We ran harmonic transition-state theory on optB88-vdW//rev-vdW-DF2 on the reaction Mo((CH3)3CN)2Cl2* → Mo(CH3C(CH2)(CH3)N)((CH3)3CN)Cl2* + H* on Mo(110) precovered with 6.8 N per nm² (lateral cell area: 1.75 nm²) (remark: the same calculation in rev-vdW-DF2 missed its lab check on clean surfaces' barriers; the surface itself rearranges; the layer rearranges into a higher form than its reference, and a lower one may exist) and found that its log10 of the reverse rate constant in s⁻¹ at 300 °C, per site at unit coverages is 1.4 and its log10 of the reactive sticking probability at 300 °C, assuming no blocking by the layer is 0.0.